Computed values

a free-standing Hf0.5Zr0.5O2 slab (parent phase: polar orthorhombic Pca21, orientation: (001), cation layers: 6) (polarization parallel to c, Hf and Zr on alternate planes, 1×2 cell, 2 × (OH⁻ added at the polarization's positive face, H⁺ added at its negative face), 2 Dy substituting Hf and 1 O vacancy per 53 Å² cell, dopants in the outermost cation layer at the polarization's positive face) was studied in r²SCAN on r²SCAN+rVV10 geometries (remark: the same calculation in r2SCAN+rVV10 missed its lab check; includes a lasting rearrangement of the host; includes the doped film's leaving its phase with the dopants in the middle; includes a move of the O vacancy to the surface with the dopants in the middle), where its segregation energy of Dy from the film's middle, negative if favorable equals 0.105 eV per Dy.